| crystal | symmetry | functional | remark | result | measured |
|---|---|---|---|---|---|
| PtCrNa4F12 | R-3m, rhombohedral | GGA-PBE | - | crystal density 3.720 g cm⁻³; mean NN distance 2.066 angstrom; cell length a 5.567 angstrom; unit-cell parameter c 28.28 angstrom; average Na-site bond length (12 nearest neighbors) 2.825 angstrom | - |
| CdCaF4 | Cmmm, orthorhombic | GGA-PBEsol | - | crystal density 4.094 g cm⁻³; mean NN distance 2.226 angstrom; cell length a 7.207 angstrom; cell length b 7.284 angstrom; unit-cell parameter c 3.531 angstrom; average Cd-site bond length (6 nearest neighbors) 2.236 angstrom | - |
| CaGeCS | Pmm2, orthorhombic | GGA-PBEsol | - | crystal density 3.345 g cm⁻³; mean NN distance 2.184 angstrom; cell length a 3.386 angstrom; cell length b 3.770 angstrom; unit-cell parameter c 6.098 angstrom; average Ca-site bond length (2 nearest neighbors) 2.423 angstrom | - |
| CdMgSeTe | Pmm2, orthorhombic | r²SCAN | - | crystal density 4.617 g cm⁻³; mean NN distance 2.667 angstrom; cell length a 4.448 angstrom; cell length b 4.458 angstrom; unit-cell parameter c 6.227 angstrom; average Cd-site bond length (4 nearest neighbors) 2.752 angstrom | - |
| Ir2B3C | Pmn21 | GGA-PBE | - | crystal density 11.60 g cm⁻³; mean NN distance 1.839 angstrom; cell length a 2.800 angstrom; cell length b 9.195 angstrom; unit-cell parameter c 4.769 angstrom; mean first-shell distance ⟨R⟩ for the Ir site 2.346 angstrom | - |
| TlCu2Se2 | I4/mmm, tetragonal | r²SCAN | - | crystal density 7.645 g cm⁻³; mean NN distance 2.645 angstrom; cell length a 3.857 angstrom; unit-cell parameter c 14.29 angstrom; average Se-site bond length (4 nearest neighbors) 2.452 angstrom | a = 3.857, c = 14.038 Å |
| iron ditelluride | P-3m1, trigonal | rev-vdW-DF2 | not the ground state | crystal density 7.545 g cm⁻³; mean NN distance 2.572 angstrom; cell length a 3.714 angstrom; unit-cell parameter c 5.730 angstrom; average Fe-site bond length (6 nearest neighbors) 2.572 angstrom | FeTe2 (frohbergite, Pnnm): density 8.092 g/cm³ (298 K, X-ray cell volume) |
| Ti2BiCsO6 | P4/mmm, tetragonal | GGA-PBE | - | crystal density 6.909 g cm⁻³; mean NN distance 2.142 angstrom; cell length a 4.046 angstrom; unit-cell parameter c 7.834 angstrom; average Bi-site bond length (12 nearest neighbors) 2.716 angstrom | - |
| Ba2LiNaP2 | P-62m, hexagonal | GGA-PBE | - | crystal density 3.672 g cm⁻³; mean NN distance 3.039 angstrom; cell length a 7.881 angstrom; unit-cell parameter c 9.245 angstrom; average P-site bond length (9 nearest neighbors) 3.181 angstrom | - |
| auric sulfide | Fdd2, orthorhombic | r²SCAN | - | crystal density 7.795 g cm⁻³; mean NN distance 2.353 angstrom; cell length a 11.60 angstrom; cell length b 14.35 angstrom; unit-cell parameter c 5.018 angstrom; mean first-shell distance ⟨R⟩ for the S site 2.383 angstrom | Au2S3 (amorphous): density 8.75 g/cm³ |
| Ga3Au | P63/mmc, hexagonal | GGA-PBEsol | - | crystal density 9.390 g cm⁻³; mean NN distance 2.784 angstrom; cell length a 6.210 angstrom; unit-cell parameter c 4.301 angstrom; average Au-site bond length (12 nearest neighbors) 2.945 angstrom | - |
| NbPtSe4 | P2/m | PBE+D3(BJ) | - | crystal density 7.828 g cm⁻³; mean NN distance 2.554 angstrom; cell length a 5.650 angstrom; cell length b 3.625 angstrom; unit-cell parameter c 6.255 angstrom; lattice parameter β (conventional cell) 90.73 degrees | - |
| Zr2CaSr2O7 | I4mm, tetragonal | GGA-PBE | - | crystal density 4.714 g cm⁻³; mean NN distance 2.185 angstrom; cell length a 4.161 angstrom; unit-cell parameter c 20.75 angstrom; average Zr-site bond length (6 nearest neighbors) 2.087 angstrom | - |
| ScB2N3 | Amm2 | rVV10 | - | crystal density 2.898 g cm⁻³; mean NN distance 1.551 angstrom; cell length a 5.880 angstrom; cell length b 2.681 angstrom; unit-cell parameter c 15.78 angstrom; average Sc-site bond length (3 nearest neighbors) 2.009 angstrom | - |
| NbHfO4 | P21/c, monoclinic | GGA-PBE | - | crystal density 7.449 g cm⁻³; mean NN distance 2.060 angstrom; cell length a 5.778 angstrom; cell length b 4.859 angstrom; unit-cell parameter c 5.837 angstrom; lattice parameter β (conventional cell) 114.1 degrees | - |
| epsilon-iron monosilicide | P213, cubic | GGA-PBEsol | - | crystal density 6.517 g cm⁻³; mean NN distance 2.261 angstrom; cell length a 4.406 angstrom; average Fe-site bond length (4 nearest neighbors) 2.286 angstrom | density 6.1 g/cm³, a = 4.483 Å (B20) |